DFT results

| formula | space group | case | theory | remark | result |
|---|---|---|---|---|---|
| Sn2Ge2SeTe3 | Pm | +1% biaxial strain in the (001) plane | rev-vdW-DF2 | - | strain-induced change in total energy 1.201 meV per atom; mean in-plane stress σ<sub>∥</sub> (positive = tensile) 0.679 GPa |
| ordered TiSi<sub>0.75</sub>Ge<sub>0.25</sub> | P2/m | - | rSCAN | doubtful: it includes the strain energy of another functional's geometry | formation energy -0.52 eV/atom |